DFT (r2SCAN) gives an O atom (bonded to 2 In and 1 Ga; 3.68 Å from the defect) at an O vacancy (charge +2; the missing O was bonded to 1 In and 2 Ga; nearest metals In at 2.0 Å, Ga at 2.7 Å, Ga at 3.0 Å, Ga at 3.2 Å and Ga at 3.7 Å) in low-density a-InGaZnO4 model with ρ = 4.75 g·cm⁻³ (remark: such values missed their lab check; a learned potential made the glass; includes a lasting rearrangement of the glass) a C_Q (e²qQ/h) of ¹⁷O of 3.85 MHz and a ηQ of 0.27. LAK on r2SCAN geometries predicts that an O atom (bonded to 2 In and 2 Zn; 2.74 Å from the defect) at an O vacancy holding one H (charge -1; as H on metal; the missing O was bonded to 1 In and 3 Zn; nearest metals In at 1.4 Å, Zn at 1.8 Å, Zn at 2.1 Å, Zn at 2.7 Å and Zn at 3.3 Å) in a-In-Zn-O (cation ratio In:Zn = 1:3) (remark: such values missed their lab check; a learned potential made the glass; it may ionize in a larger cell; metals trap two of the electrons, and in HSE06 such forms are almost never as stable as charge +1; the sign means little, as η is near 1) has a C_Q (e²qQ/h) of ¹⁷O of -1.90 MHz.